Simulation summary

With transition-state theory on r²SCAN-D4//PBE0-D3(BJ), we obtain for the gas-phase reaction SiH3(NEt2) + H2O → SiH2(NEt2)(OH) + H2 (remark: not checked against measurements; the barrier from the reactants' complex may be much higher) a log10(k_obs/s⁻¹) under pseudo-first-order conditions, 100 Pa co-reactant, 200 °C of -10.5, a log10(k_obs/s⁻¹) under pseudo-first-order conditions, 100 Pa co-reactant, 300 °C of -8.4 and a log10(k_obs/s⁻¹) under pseudo-first-order conditions, 100 Pa co-reactant, 400 °C of -6.9.
Calculations on the gas-phase reaction InMe3 + H2S → InMe2(SH) + CH4 with transition-state theory on r²SCAN-D4//PBE0-D3(BJ) (remark: not checked against measurements; the barrier from the reactants' complex may be much higher) yield a log10(k_obs/s⁻¹) under pseudo-first-order conditions, 100 Pa co-reactant, 200 °C of 0.7, a log10(k_obs/s⁻¹) under pseudo-first-order conditions, 100 Pa co-reactant, 300 °C of 1.0 and a log10(k_obs/s⁻¹) under pseudo-first-order conditions, 100 Pa co-reactant, 400 °C of 1.3.
With transition-state theory on ωB97M-V//PBE0-D3(BJ), we obtain for the gas-phase reaction VMe4 + NH3 → VMe3(NH2) + CH4 (remark: not checked against measurements; the barrier from the reactants' complex may be much higher) a log10(k_obs/s⁻¹) under pseudo-first-order conditions, 100 Pa co-reactant, 200 °C of -6.1, a log10(k_obs/s⁻¹) under pseudo-first-order conditions, 100 Pa co-reactant, 300 °C of -4.7 and a log10(k_obs/s⁻¹) under pseudo-first-order conditions, 100 Pa co-reactant, 400 °C of -3.6.
Calculations on the gas-phase reaction MoOCl4 + NH3 → MoOCl3(NH2) + HCl with transition-state theory on PBE0-D3(BJ)//ωB97M-V (remark: not checked against measurements; the barrier from the reactants' complex may be much higher) yield a log10(k_obs/s⁻¹) under pseudo-first-order conditions, 100 Pa co-reactant, 200 °C of -4.1, a log10(k_obs/s⁻¹) under pseudo-first-order conditions, 100 Pa co-reactant, 300 °C of -3.0 and a log10(k_obs/s⁻¹) under pseudo-first-order conditions, 100 Pa co-reactant, 400 °C of -2.2.
With transition-state theory on r²SCAN-D4//PBE0-D3(BJ), we obtain for the gas-phase reaction Zn(OiPr)2 + H2S → Zn(OiPr)(SH) + iPrOH (remark: not checked against measurements; the reactants first form a complex; the barrier from the reactants' complex may be much higher) a log10(k_obs/s⁻¹) under pseudo-first-order conditions, 100 Pa co-reactant, 200 °C of 4.7, a log10(k_obs/s⁻¹) under pseudo-first-order conditions, 100 Pa co-reactant, 300 °C of 4.2 and a log10(k_obs/s⁻¹) under pseudo-first-order conditions, 100 Pa co-reactant, 400 °C of 3.9.
Calculations on the gas-phase reaction Ta(OMe)5 + HF → TaF(OMe)4 + MeOH with transition-state theory on r²SCAN-D4//PBE0-D3(BJ) (remark: not checked against measurements; the reactants first form a complex; a lower saddle may have been missed; the barrier from the reactants' complex may be much higher) yield a log10(k_obs/s⁻¹) under pseudo-first-order conditions, 100 Pa co-reactant, 200 °C of 6.7, a log10(k_obs/s⁻¹) under pseudo-first-order conditions, 100 Pa co-reactant, 300 °C of 5.9 and a log10(k_obs/s⁻¹) under pseudo-first-order conditions, 100 Pa co-reactant, 400 °C of 5.3.
With transition-state theory on PBE0-D3(BJ), we obtain for the gas-phase reaction SeBr2 + NH3 → SeBr(NH2) + HBr (remark: not checked against measurements; the saddle lies below the separated products; the barrier from the reactants' complex may be much higher) a log10(k_obs/s⁻¹) under pseudo-first-order conditions, 100 Pa co-reactant, 200 °C of -0.2, a log10(k_obs/s⁻¹) under pseudo-first-order conditions, 100 Pa co-reactant, 300 °C of 0.2 and a log10(k_obs/s⁻¹) under pseudo-first-order conditions, 100 Pa co-reactant, 400 °C of 0.5.
Calculations on the gas-phase reaction Si2Cl6 + NH3 → Si(SiCl3)Cl2(NH2) + HCl with transition-state theory on r²SCAN-D4//PBE0-D3(BJ) (remark: not checked against measurements; the barrier from the reactants' complex may be much higher) yield a log10(k_obs/s⁻¹) under pseudo-first-order conditions, 100 Pa co-reactant, 200 °C of -1.2, a log10(k_obs/s⁻¹) under pseudo-first-order conditions, 100 Pa co-reactant, 300 °C of -0.6 and a log10(k_obs/s⁻¹) under pseudo-first-order conditions, 100 Pa co-reactant, 400 °C of -0.1.